Compound  Space group  Case  Method  Remark  Defect formation energy [eV]
Fe3Co4Pt2Ni  P4mm  neutral missing Co atom (v_Co) (site 4 of 4), pure-element reservoirs, 40-atom supercell  PET-OMat-S (machine-learned potential)  -  1.08
La2Rh3Zn  R-3m  neutral La on the Rh site (La_Rh), pure-element reservoirs, 24-atom supercell  DFT-HSE06  doubtful: it includes the strain energy of another functional's geometry  3.40
LaMnFeSi2  I-4m2  neutral Fe on the Si site (Fe_Si), pure-element reservoirs, 25-atom supercell  DFT-PBEsol  -  2.34
Ca3CoRhO6  R-3c  neutral Ca on the Co site (Ca_Co), pure-element reservoirs, 44-atom supercell  r²SCAN+rVV10  doubtful: it includes the strain energy of another functional's geometry  -4.14
Sn2Si4C5Ge  P2  neutral interstitial Sn (Sn_i), pure-element reservoirs, 48-atom supercell  DFT-r2SCAN  -  6.08
Mo3Rh5  Amm2  neutral Mo vacancy (site 3 of 3), 32-atom cell, Mo-rich  DFT-r2SCAN  -  2.44
Mg3Zn4S2Se5  R3m  neutral Zn vacancy (site 3 of 4), 42-atom cell, from the pure elements  SOGGA11  doubtful: it includes the strain energy of another functional's geometry  3.63
La8Ge5Sn  I-4  neutral La vacancy (3-fold site), 28-atom cell, from the pure elements  SevenNet-0 (machine-learned potential)  -  2.09
ordered Ga0.375Al0.625As  Cm  neutral interstitial Ga (Ga_i), pure-element reservoirs, 64-atom supercell  optPBE-vdW  doubtful: it includes the strain energy of another functional's geometry  3.01
In3GaN2As2  Cmm2  neutral As-on-N antisite, 32-atom cell, from the pure elements  r²SCAN+SOC  doubtful: it includes the strain energy of another functional's geometry  -1.08
Ti11Sb5  C2  neutral N interstitial, 32-atom cell, Sb-rich  DFT-HSE06  doubtful: it includes the strain energy of another functional's geometry  -2.13
Zr3TiIn3Se8  R-3m  neutral Se on the Zr site (Se_Zr), pure-element reservoirs, 30-atom supercell  vdW-DF3-opt1  doubtful: it includes the strain energy of another functional's geometry  3.37
Ni5Cu3In4  P2/m  neutral missing Cu atom (v_Cu) (next to 2 Cu, 4 In and 6 Ni), pure-element reservoirs, 24-atom supercell  DFT-HSE06  doubtful: it includes the strain energy of another functional's geometry  1.09
ScIn7N8  C2/m  neutral N vacancy (site 1 of 4), 32-atom cell, from the pure elements  PET-OMat-S (machine-learned potential)  -  1.61
Ir2PtCuAl8  P422  neutral Pt on the Ir site (Pt_Ir) (next to 8 Al and 2 Cu), pure-element reservoirs, 24-atom supercell  DFT (LDA)  doubtful: it includes the strain energy of another functional's geometry  -0.20
Ba2Pd3AgIn4  C222  neutral missing Ba atom (v_Ba), pure-element reservoirs, 30-atom supercell  SevenNet-l3i5 (machine-learned potential)  doubtful: it relaxed to a cell whose proportions differ from the given one's by over 8%  2.41
ordered Ge0.25Si0.75  P31m  neutral missing Ge atom (v_Ge) (site 1 of 2), in the silicon-rich limit, using a cell of 72 atoms  DFT-r2SCAN  doubtful  3.75
Hf2Ta3Mo3C8  P1  neutral missing Mo atom (v_Mo) (site 1 of 3), pure-element reservoirs, 32-atom supercell  DFT-PBEsol  -  3.20
TiMo3C2N2  P-6m2  neutral missing Mo atom (v_Mo) (next to 6 N), pure-element reservoirs, 32-atom supercell  DFT-r2SCAN  -  3.68
Lu2AlNbO7  Cm  neutral interstitial Nb (Nb_i), pure-element reservoirs, 33-atom supercell  DFT-PBEsol  -  3.91
LiAgAl2Se4  I-4  neutral missing Al atom (v_Al) (site 2 of 2), pure-element reservoirs, 32-atom supercell  DFT-r2SCAN  -  5.51
Ga2STe2  Imm2  neutral interstitial S (S_i), pure-element reservoirs, 35-atom supercell  mBEEF  doubtful: it includes the strain energy of another functional's geometry  1.30
SnIn2GeP4  Fmm2  neutral In-on-Sn antisite, 32-atom cell, from the pure elements  DFT (LDA)  doubtful: it includes the strain energy of another functional's geometry  -0.28
CsRbHOCl  Cm  neutral O interstitial, 30-atom cell, from the pure elements  DFT-r2SCAN  -  0.58